DFT results

With r²SCAN, we obtain for Pb1 Sr3 Tl2 (No. 65) an interband ε2 at 3 eV of 5.9 and an interband ε2 at 5 eV of 5.1. Calculations on Pd5 Pt6 Zr1 (No. 71) with r²SCAN yield an interband ε2 at 3 eV of 14 and an interband ε2 at 5 eV of 6.5. With r²SCAN, we obtain for C4 N1 Ti5 (No. 166) an interband ε2 at 0.5 eV of 31, an interband ε2 at 0.75 eV of 19, an interband ε2 at 1 eV of 14, an interband ε2 at 1.25 eV of 10, an interband ε2 at 1.5 eV of 11 and an interband ε2 at 2 eV of 17. With r²SCAN, we obtain for Ag1 Al1 Au14 (No. 123) an interband ε2 at 3 eV of 9.2 and an interband ε2 at 5 eV of 4.5. Calculations on Sc4Au3Ge (R-3m) with r²SCAN yield an interband ε2 at 3 eV of 13 and an interband ε2 at 5 eV of 10. Calculations on Au3GaSn (C2/m) with r²SCAN yield an interband ε2 at 3 eV of 7.6 and an interband ε2 at 5 eV of 4.4. Calculations on CoAuGe2 (R-3m) with r²SCAN yield an interband ε2 at 0.5 eV of 53, an interband ε2 at 0.75 eV of 38, an interband ε2 at 1 eV of 21, an interband ε2 at 1.25 eV of 23, an interband ε2 at 1.5 eV of 21 and an interband ε2 at 2 eV of 18. Calculations on Al1 Cr1 Mn1 Ti1 (No. 216) with r²SCAN yield an interband ε2 at 3 eV of 18 and an interband ε2 at 5 eV of 7.8. Calculations on Bi1 Pd1 Se3 Y1 (No. 63) with r2SCAN+rVV10 yield an interband ε2 at 0.5 eV of 0.10, an interband ε2 at 0.75 eV of 1.0, an interband ε2 at 1 eV of 3.1, an interband ε2 at 1.25 eV of 6.1, an interband ε2 at 1.5 eV of 10 and an interband ε2 at 2 eV of 15. With r²SCAN, we obtain for Al16 Mg13 (No. 217) an interband ε2 at 0.5 eV of 245, an interband ε2 at 0.75 eV of 134, an interband ε2 at 1 eV of 91, an interband ε2 at 1.25 eV of 85, an interband ε2 at 1.5 eV of 59 and an interband ε2 at 2 eV of 27. Calculations on La2Pt4Al3Si (P-4m2) with r²SCAN yield an interband ε2 at 3 eV of 7.9 and an interband ε2 at 5 eV of 8.6. Calculations on PtZnGa (P4/nmm) with r²SCAN yield an interband ε2 at 0.5 eV of 28, an interband ε2 at 0.75 eV of 36, an interband ε2 at 1 eV of 37, an interband ε2 at 1.25 eV of 32, an interband ε2 at 1.5 eV of 23 and an interband ε2 at 2 eV of 8.4. With r²SCAN, we obtain for Ga2 Ir1 Ru1 (No. 225) an interband ε2 at 0.5 eV of 25, an interband ε2 at 0.75 eV of 9.5, an interband ε2 at 1 eV of 4.5, an interband ε2 at 1.25 eV of 3.3, an interband ε2 at 1.5 eV of 4.0 and an interband ε2 at 2 eV of 9.3. With r²SCAN, we obtain for ScRuSn4 (I4/mcm) an interband ε2 at 3 eV of 17 and an interband ε2 at 5 eV of 12. Calculations on Ag2 Pd3 Y2 (No. 12) with r²SCAN yield an interband ε2 at 0.5 eV of 73, an interband ε2 at 0.75 eV of 45, an interband ε2 at 1 eV of 27, an interband ε2 at 1.25 eV of 22, an interband ε2 at 1.5 eV of 19 and an interband ε2 at 2 eV of 12. Calculations on MgTi2Sn (P4/mmm) with r²SCAN yield an interband ε2 at 0.5 eV of 39, an interband ε2 at 0.75 eV of 36, an interband ε2 at 1 eV of 29, an interband ε2 at 1.25 eV of 24, an interband ε2 at 1.5 eV of 27 and an interband ε2 at 2 eV of 19. With r²SCAN, we obtain for HfTaN (C2/m) an interband ε2 at 3 eV of 13 and an interband ε2 at 5 eV of 8.5. Calculations on Ba5 La3 S8 (No. 166) with r2SCAN+rVV10 yield an interband ε2 at 0.5 eV of 3.9, an interband ε2 at 0.75 eV of 1.2, an interband ε2 at 1 eV of 0.55, an interband ε2 at 1.25 eV of 0.31, an interband ε2 at 1.5 eV of 0.49 and an interband ε2 at 2 eV of 1.1. With r²SCAN, we obtain for Ca2 Ga1 Mg3 (No. 8) an interband ε2 at 0.5 eV of 61, an interband ε2 at 0.75 eV of 78, an interband ε2 at 1 eV of 58, an interband ε2 at 1.25 eV of 34, an interband ε2 at 1.5 eV of 24 and an interband ε2 at 2 eV of 11. With r²SCAN, we obtain for Mo1 V5 W6 (No. 71) an interband ε2 at 3 eV of 20 and an interband ε2 at 5 eV of 24. With r²SCAN, we obtain for GdB4 (P4/mbm) an interband ε2 at 0.5 eV of 58, an interband ε2 at 0.75 eV of 38, an interband ε2 at 1 eV of 29, an interband ε2 at 1.25 eV of 15, an interband ε2 at 1.5 eV of 11 and an interband ε2 at 2 eV of 9.0. With r²SCAN, we obtain for Sc4InGaO (Cmcm) an interband ε2 at 0.5 eV of 16, an interband ε2 at 0.75 eV of 34, an interband ε2 at 1 eV of 38, an interband ε2 at 1.25 eV of 39, an interband ε2 at 1.5 eV of 25 and an interband ε2 at 2 eV of 16. With r²SCAN, we obtain for As1 Ca1 Rh1 (No. 139) an interband ε2 at 0.5 eV of 14, an interband ε2 at 0.75 eV of 16, an interband ε2 at 1 eV of 23, an interband ε2 at 1.25 eV of 17, an interband ε2 at 1.5 eV of 17 and an interband ε2 at 2 eV of 11. With r²SCAN, we obtain for Cu2 Si3 Y2 (No. 63) an interband ε2 at 3 eV of 14 and an interband ε2 at 5 eV of 9.4.